A neutral Pt vacancy (10-fold site) in HfPt2NiSi4 (Pm) (supercell of 32 atoms) was studied in optB88-vdW, where its density of states within about 0.4 eV of the Fermi level equals 0.377 states/eV per atom.
Within v2-sregTM, Ba3ScTa2O9 (P-3m1) is found to have a density of states within about 0.4 eV of the Fermi level of 0.196 states/eV per atom.
Tl-site Ge in NaPdTl2F6 (I4/mmm) (on 1 of 6 sublattice sites) was studied in HSE06 (remark: doubtful: the cell isn't fully relaxed), where its substitution energy equals -2.83 eV.
Within r²SCAN+rVV10, Ni3Au4 (I4/mmm) is found to have a density of states within about 0.4 eV of the Fermi level of 0.856 states/eV per atom, a spin polarisation near the Fermi level of -2.89 % and a largest spin moment on one atom of 0.749 μB.
Within HSE06, the (11-20) surface of InGa3N2Sb2 (R3m) (5.7 Å film) is found to have an electron affinity of 4.41 eV.
A neutral Ti vacancy (site 2 of 4) in Ti2SiMoC4 (P3m1) (supercell of 48 atoms) was studied in r²SCAN, where its mean outward shift of the defect site's first shell of neighbours equals 0.224 Å and its largest shift of a host atom equals 0.425 Å.
The (100) surface of HfO2 (P42/nmc) (5.3 Å film) was studied in WC (remark: doubtful: the cell's symmetry or starting geometry may have kept it from a lower structure), where its ionization potential equals 4.71 eV.
ZrTa4Co (P4/mmm) was studied in r²SCAN, where its volume equals 17.4 Å³/atom.
Within HSE03, an atomically thin sheet of HfVS2Te2 is found to have a magnetic moment of 0.24 μB/atom.
Within HSE12s, Se-site Te (site 3 of 4) in Mo3ReS4Se4 (P3m1) (on 1 of 12 sublattice sites) is found to have a density of states within about 0.4 eV of the Fermi level of 0.284 states/eV per atom.
Within HSE06, a (001) slab of Ta3Mo4 (thickness ≈ 11 Å, indexed as {100} in the underlying cubic cell, Nb substituted for the outermost Mo) is found to have a density of states within about 0.2 eV of the Fermi level of 0.512 states/eV per atom.
Si-site As in D88 Zr5Si3 (on 1 of 12 sublattice sites) was studied in r²SCAN+rVV10+SOC, where its density of states within about 0.4 eV of the Fermi level equals 0.499 states/eV per atom.